DFT results

We ran B2GP-PLYP-D3(BJ)//ωB97X-D3(BJ) on gaseous Zn(NEt2) (name: (diethylamido)zinc) (remark: not checked against measurements) and found that its IP_vert is 7.33 eV, its vertical electron affinity (VEA) is 0.97 eV, its adiabatic electron affinity EA_ad is 1.28 eV and its VDE of the anion is 1.60 eV. We ran r2SCAN-D4//ωB97X-D3(BJ) on gaseous Si(SH)4 (name: tetrakis(sulfanyl)silane) (remark: not checked against measurements) and found that its IP_vert is 9.08 eV, its ionization energy (adiabatic) is 8.79 eV, its adiabatic electron affinity EA_ad is 0.48 eV and its VDE of the anion is 2.02 eV. When gaseous Al(O2CH)3 (name: tris(formato)aluminium) is calculated with B2GP-PLYP-D3(BJ)//ωB97X-D3(BJ) (remark: not checked against measurements; an electronic state is unsure), the IP_vert is 12.18 eV. When gaseous Ru(NH3) (name: ammineruthenium) is calculated with B2GP-PLYP-D3(BJ)//ωB97X-D3(BJ) (remark: not checked against measurements; a ground state's spin is unsure), the IP_vert is 5.71 eV, the ionization energy (adiabatic) is 5.59 eV and the adiabatic electron affinity (optimised anion fragmented but still loosely held together) is 0.68 eV. When gaseous LaH(NHMe)2 (name: hydridobis(methylamido)lanthanum) is calculated with PBE0-D3(BJ)//ωB97X-D3(BJ) (remark: not checked against measurements), the IP_vert is 7.60 eV, the ionization energy (adiabatic, cation rearranged) is 5.86 eV, the vertical electron affinity (VEA) is 0.27 eV, the adiabatic electron affinity EA_ad is 0.40 eV and the VDE of the anion is 0.51 eV. When gaseous SiF2(NCO) (name: difluoro(isocyanato)silicon) is calculated with PBE0-D3(BJ)//ωB97X-D3(BJ) (remark: not checked against measurements), the IP_vert is 9.85 eV, the ionization energy (adiabatic) is 8.37 eV, the vertical electron affinity (VEA) is 1.58 eV, the adiabatic electron affinity EA_ad is 2.45 eV and the VDE of the anion is 3.34 eV. When gaseous dmae (name: 2-dimethylaminoethoxyl radical) is calculated with ωB97M-V//ωB97X-D3(BJ) (remark: not checked against measurements), the IP_vert is 8.23 eV, the ionization energy (adiabatic, cation rearranged) is 4.84 eV, the vertical electron affinity (VEA) is 1.51 eV and the VDE of the anion is 1.97 eV. We ran B2GP-PLYP-D3(BJ)//ωB97X-D3(BJ) on gaseous BCl(OH2) (name: aquachloroboron) (remark: not checked against measurements) and found that its IP_vert is 10.33 eV, its ionization energy (adiabatic) is 7.22 eV and its vertical electron affinity (VEA) is 0.13 eV. We ran B2GP-PLYP-D3(BJ)//ωB97X-D3(BJ) on gaseous CaMe2 (name: dimethylcalcium) (remark: not checked against measurements) and found that its IP_vert is 7.31 eV, its ionization energy (adiabatic) is 6.97 eV, its vertical electron affinity (VEA) is 0.50 eV, its adiabatic electron affinity EA_ad is 0.65 eV and its VDE of the anion is 0.71 eV. When gaseous GaClI (name: chloroiodogallium) is calculated with r2SCAN-D4//ωB97X-D3(BJ) (remark: not checked against measurements), the IP_vert is 8.77 eV, the ionization energy (adiabatic) is 7.85 eV and the adiabatic electron affinity EA_ad is 2.99 eV. When gaseous BMe2(OSiH3) (name: dimethyl(siloxy)borane) is calculated with B2GP-PLYP-D3(BJ)//ωB97X-D3(BJ) (remark: not checked against measurements), the IP_vert is 10.33 eV and the ionization energy (adiabatic) is 9.43 eV. When gaseous InBrI (name: bromoiodoindium) is calculated with r2SCAN-D4//ωB97X-D3(BJ) (remark: not checked against measurements), the IP_vert is 8.41 eV, the ionization energy (adiabatic) is 7.70 eV and the adiabatic electron affinity EA_ad is 3.18 eV. When gaseous FeI2(CO)3 (name: tricarbonyldiiodoiron) is calculated with PBE0-D3(BJ)//ωB97X-D3(BJ) (remark: not checked against measurements; a ground state's spin is unsure), the IP_vert is 8.21 eV and the adiabatic electron affinity EA_ad is 3.32 eV. When gaseous TiCp (name: (cyclopentadienyl)titanium) is calculated with CCSD(T)//ωB97X-D3(BJ) (remark: not checked against measurements; a ground state's spin is unsure), the IP_vert is 5.68 eV, the ionization energy (adiabatic) is 5.58 eV, the vertical electron affinity (VEA) is 0.54 eV, the adiabatic electron affinity EA_ad is 0.59 eV and the VDE of the anion is 0.64 eV. When gaseous MoOF3 (name: trifluorooxomolybdenum) is calculated with PBE0-D3(BJ)//ωB97X-D3(BJ) (remark: not checked against measurements), the IP_vert is 9.82 eV, the ionization energy (adiabatic) is 9.12 eV, the vertical electron affinity (VEA) is 1.43 eV, the adiabatic electron affinity EA_ad is 2.26 eV and the VDE of the anion is 3.09 eV. When gaseous C4F10 (name: decafluorobutane) is calculated with B2GP-PLYP-D3(BJ)//ωB97X-D3(BJ), the IP_vert is 13.03 eV and the ionization energy (adiabatic) is 12.13 eV. We ran B2GP-PLYP-D3(BJ)//ωB97X-D3(BJ) on gaseous Mo(CO)5(PH3) (name: pentacarbonyl(phosphine)molybdenum) (remark: not checked against measurements) and found that its IP_vert is 8.23 eV, its ionization energy (adiabatic) is 7.99 eV and its vertical electron affinity (VEA) is 0.12 eV. We ran B2GP-PLYP-D3(BJ)//ωB97X-D3(BJ) on gaseous SnF3(OH) (name: trifluoro(hydroxo)tin) (remark: not checked against measurements) and found that its IP_vert is 13.21 eV, its ionization energy (adiabatic) is 12.13 eV, its vertical electron affinity (VEA) is 1.14 eV, its adiabatic electron affinity EA_ad is 2.08 eV and its VDE of the anion is 3.73 eV. When gaseous W(O)Me (name: methyloxotungsten) is calculated with CCSD(T)//ωB97X-D3(BJ) (remark: not checked against measurements), the IP_vert is 7.93 eV, the ionization energy (adiabatic) is 7.49 eV, the vertical electron affinity (VEA) is 1.37 eV, the adiabatic electron affinity EA_ad is 1.42 eV and the VDE of the anion is 1.41 eV. When gaseous SnH2(C2H4) (name: (ethylene)dihydridotin) is calculated with ωB97M-V//ωB97X-D3(BJ) (remark: not checked against measurements), the IP_vert is 8.13 eV, the ionization energy (adiabatic) is 7.68 eV, the adiabatic electron affinity (optimised anion fragmented but still loosely held together) is 0.75 eV and the vertical detachment energy of the anion (weakly bound fragments) is 1.24 eV. When gaseous VOF3 (name: trifluorooxovanadium) is calculated with ωB97M-V//ωB97X-D3(BJ) (remark: not checked against measurements), the IP_vert is 13.95 eV, the ionization energy (adiabatic) is 13.01 eV and the adiabatic electron affinity EA_ad is 2.95 eV. When gaseous POBr (name: bromooxophosphorus) is calculated with B2GP-PLYP-D3(BJ)//ωB97X-D3(BJ) (remark: not checked against measurements), the IP_vert is 10.89 eV, the ionization energy (adiabatic) is 10.60 eV, the vertical electron affinity (VEA) is 1.16 eV, the adiabatic electron affinity EA_ad is 1.52 eV and the VDE of the anion is 1.76 eV. We ran PBE0-D3(BJ)//ωB97X-D3(BJ) on gaseous SnCl4(PH3) (name: tetrachloro(phosphine)tin) (remark: not checked against measurements) and found that its IP_vert is 10.25 eV, its vertical electron affinity (VEA) is 1.31 eV, its adiabatic electron affinity EA_ad is 2.44 eV and its VDE of the anion is 3.45 eV. We ran ωB97M-V//ωB97X-D3(BJ) on gaseous As(CF3)3 (name: tris(trifluoromethyl)arsine) and found that its IP_vert is 11.30 eV and its ionization energy (adiabatic) is 10.48 eV. When gaseous SbBr3 (name: antimony tribromide) is calculated with CCSD(T)//ωB97X-D3(BJ) (remark: not checked against measurements), the IP_vert is 9.91 eV, the ionization energy (adiabatic) is 9.70 eV, the vertical electron affinity (VEA) is 0.62 eV, the adiabatic electron affinity EA_ad is 2.00 eV and the VDE of the anion is 3.62 eV. We ran PBE0-D3(BJ)//ωB97X-D3(BJ) on gaseous GeMeI2 (name: diiodo(methyl)germanium) (remark: not checked against measurements) and found that its IP_vert is 7.97 eV, its ionization energy (adiabatic) is 7.21 eV and its adiabatic electron affinity EA_ad is 2.97 eV. When gaseous Si(NMe2)(OEt) (name: (dimethylamido)(ethoxo)silicon) is calculated with PBE0-D3(BJ)//ωB97X-D3(BJ) (remark: not checked against measurements), the IP_vert is 8.36 eV and the ionization energy (adiabatic) is 7.80 eV. We ran CCSD(T)//ωB97X-D3(BJ) on gaseous AlCl(OiPr) (name: chloro(isopropoxo)aluminium) (remark: not checked against measurements) and found that its IP_vert is 8.35 eV, its ionization energy (adiabatic, cation rearranged) is 7.09 eV, its vertical electron affinity (VEA) is 1.43 eV, its adiabatic electron affinity EA_ad is 2.02 eV and its VDE of the anion is 2.52 eV. We ran ωB97M-V//ωB97X-D3(BJ) on gaseous CH3F (name: fluoromethane) and found that its IP_vert is 13.06 eV and its ionization energy (adiabatic) is 12.28 eV. We ran B2GP-PLYP-D3(BJ)//ωB97X-D3(BJ) on gaseous GeHMe3 (name: trimethylgermane) (remark: not checked against measurements) and found that its IP_vert is 10.38 eV and its ionization energy (adiabatic) is 9.25 eV. We ran B2GP-PLYP-D3(BJ)//ωB97X-D3(BJ) on gaseous Al(OSiH3) (name: (siloxo)aluminium) (remark: not checked against measurements) and found that its IP_vert is 9.00 eV and its ionization energy (adiabatic) is 8.79 eV. When gaseous Co(CO)2(NO)(PH3) (name: dicarbonyl(nitrosyl)(phosphine)cobalt) is calculated with r2SCAN-D4//ωB97X-D3(BJ) (remark: not checked against measurements), the IP_vert is 8.11 eV, the ionization energy (adiabatic) is 8.03 eV, the adiabatic electron affinity EA_ad is 0.96 eV and the VDE of the anion is 1.60 eV.